First-principles data

We ran r²SCAN on Ba3O7Ti2 in Imm2 ((010) plane strained biaxially by -2%) and found that its mean electron effective mass is 0.66 electron masses. We ran rigid-ion Morse (force field) on MnO3Zr in R3c ((0001) plane strained biaxially by +0.75%) and found that its energy relative to the unstrained cell is 1.130 meV/atom and its mean in-plane stress, positive in tension is 1.952 GPa.